{"formula": "Dy2Sc2S5", "sg": "C2/m", "xc": "DFT-r2SCAN", "shear modulus of elasticity [GPa]": 52, "elastic modulus [GPa]": 130}
{"formula": "Bi2Po2Te", "sg": "P-3m1", "xc": "HSE06 with spin-orbit coupling", "HSE06+SOC band gap [eV]": 0.00, "signed inversion gap at the HSE06 level (positive if normal, negative if inverted) [eV]": -1.04, "topological gap (HSE06) [eV]": 0.00}
{"formula": "intermetallic CaYRh4Sn2", "sg": "P4/mmm, tetragonal", "xc": "DFT-r2SCAN", "calculated density [g/cm³]": 9.08, "E_coh [eV atom⁻¹]": 5.00, "density of states at the Fermi energy [per eV per atom]": 0.61}
{"formula": "CsBiF4", "sg": "P21/c", "xc": "rev-vdW-DF2", "total magnetic moment per atom [μ_B/atom]": 0.0}
{"formula": "Bi2GeO5", "sg": "Cmc2_1, orthorhombic", "xc": "DFT-r2SCAN", "formation enthalpy [eV atom⁻¹]": -1.5}
{"formula": "BaPtGe", "sg": "P213", "xc": "DFT-r2SCAN", "energy width of the hyperbolic regime [eV]": 0.00, "chroma in the L*a*b* color space": 2, "L*": 72, "colour coordinate a*": 0.00, "CIE b*": -2, "smallest eigenvalue of the plasma frequency tensor [eV]": 2.42}
{"formula": "Hf5O7F6", "sg": "Pmma, orthorhombic", "xc": "HSE06, of the electrons alone, at long wavelengths", "optical refractive index": 1.772, "birefringence δ": 0.241}
{"formula": "intermetallic GaAl", "sg": "Cmc2_1, orthorhombic", "xc": "DFT-r2SCAN", "total magnetic moment per atom [μ_B/atom]": 0.0}